Compound  Symmetry  Case  Method  Remark  Result
SrAgCu  -  (11-20) film, thickness ~11 Å, Cd replacing the outermost Ag atoms  GGA-PBEsol  -  ⟨dNN⟩ 2.772 Å; out-of-plane distance between the outermost atoms 9.390 Å; shortest interatomic distance between a substituted site and the remainder of the film 2.568 Å
Hf5N2  P-1, triclinic  Bi-for-Hf substitution (Bi_{Hf}) (site 3 of 3), substitution level 1/20  MS-PBEl  -  mean density of states in a window of roughly ±0.4 eV centred on EF 0.557 states/eV per atom
Cd2Hg3STe4  Cm, monoclinic  (010)-oriented surface, 6.8 Å thick layer  r2SCAN+D4  -  IP 5.37 eV
TiSi3TaC5  P3m1, trigonal  B-for-C substitution (B_{C}) (site 2 of 5), substitution level 1/20  HSE  doubtful: it includes the strain energy of another functional's geometry  energy of substitution 1.49 eV
ScPd2In2  P-3m1, trigonal  neutral Pd-on-Sc antisite (Pd_{Sc}), 30 atoms per supercell  GGA-PBEsol  -  mean density of states in a window of roughly ±0.4 eV centred on EF 0.401 states/eV per atom
Li2MgCoN2  R3m  -  PBEsol+DMFT  not the ground state  calculated E_gap 2.69 eV
LaPdPb  P-62m, hexagonal  -  r²SCAN  -  mean density of states in a window of roughly ±0.2 eV centred on EF 0.330 states/eV per atom
CaIr2B2  Fddd  (010) surface, 4.6 Å film  rMS-RPBEl  -  work function Φ 4.12 eV
Mg3Y3PtSi2  P-62m, hexagonal  neutral Y-on-Mg antisite (Y_{Mg}), 27-site supercell, all Δμ = 0 relative to the elemental phases  SevenNet-l3i5 (machine-learned potential)  -  formation energy E_f 0.32 eV
Mg2Pb3S3Se2  R-3m  (11-20) surface, 8.0 Å film  GGA-PBEsol  -  electron affinity (EA) 3.41 eV
Hf2IrAl3  R-3m, rhombohedral  neutral Ir vacancy (V_{Ir}), 24 atoms per supercell  r²SCAN  -  mean density of states in a window of roughly ±0.4 eV centred on EF 0.639 states/eV per atom
Zn4SnSi3P8  C2, monoclinic  -  HSE  -  ΔHf -0.33 eV/atom
TaCo2  Fd-3m, cubic  -  PBEsol+SOC  -  mean density of states in a window of roughly ±0.4 eV centred on EF 1.402 states/eV per atom; max. atomic spin moment ms 0.305 μ_B; magnitude of the largest atomic orbital magnetic moment 0.031 μ_B
CoCu5Sn6  R-3, rhombohedral  (11-20)-oriented surface, 7.0 Å thick layer  HSE  -  work function Φ 4.19 eV
Sc3SiSe  -  (100) film, around 15 Å in thickness, indices relative to the ordered structure's axes, outermost Sc exchanged for Y  HSE  -  work function Φ 2.77 eV
Hg3ZnSe4  I-42m  (100) surface, 6.0 Å film  HSE  -  calculated E_gap 2.00 eV